We ran hybrid DFT (HSE06) on interstitially incorporated O close to where the SiO2 film meets the 4H-SiC(1-100) substrate (located 0.1 Å inside the amorphous SiO2 layer from interface 2, coordinated by 1 C + 2 Si at charge +2 and by 2 Si at charge -2) (remark: one site in one model; a metastable level; its rebonding leaves an atom further out short of a bond; its depth differs with its charge; this method missed its lab check; includes rebonding) and found that its vertical level above valence band of 4H-SiC (charge -1 to -2) is 3.44 eV, its relaxation energy after the vertical transition (charge -1 to -2) is 1.28 eV and its mass-weighted displacement ΔQ between the charge states (-1/-2) is 19.6 amu^½ Å.